{"formula": "cubic Ag", "sg": "#225", "case": "interstitial fluorine (F(i)) diffusion, at the highest saddle for diffusion in three dimensions, F next to 4 Ag", "xc": "r2SCAN meta-GGA", "shortest fluorine-silver distance [angstrom]": 2.17, "F offset from the nearest ideal Ag position [angstrom]": 1.68, "F hop length [angstrom]": 1.77}